DFT results

## In4AlGa3P4As4 [P1]
PBEsol results
avg. distance from Al to its 4 NNs: 2.431 Å

## In8Al3GaP12 [P1]
PBEsol results
avg. distance from Al to its 4 NNs: 2.391 Å

## Al7GaP2As6 [Imm2]
PBEsol results
avg. distance from Al to its 4 NNs: 2.436 Å

## ScAlIn2O6 [Cm]
r2SCAN results
avg. distance from Al to its 4 NNs: 1.921 Å
avg. distance from In to its 4 NNs: 2.102 Å

## InAl5N6 [Cm]
PBEsol results
avg. distance from Al to its 4 NNs: 1.909 Å

## In2AlGa2As5 [P1]
PBEsol results
avg. distance from Al to its 4 NNs: 2.464 Å

## AlInGa4P3As3 [P1]
PBEsol results
avg. distance from Al to its 4 NNs: 2.422 Å

## Ga3AlInAsSb4 [Cm]
r2SCAN results
avg. distance from Al to its 4 NNs: 2.604 Å
avg. distance from In to its 4 NNs: 2.796 Å

## Al3InP2As2 [Fmm2]
PBE results
avg. distance from Al to its 4 NNs: 2.438 Å

## ScAl2B5N8 [Cm]
r2SCAN results
avg. distance from Al to its 4 NNs: 1.825 Å
avg. distance from Sc to its 4 NNs: 1.978 Å

## Al6PAs2Sb3 [Pm]
PBE results
avg. distance from Al to its 4 NNs: 2.576 Å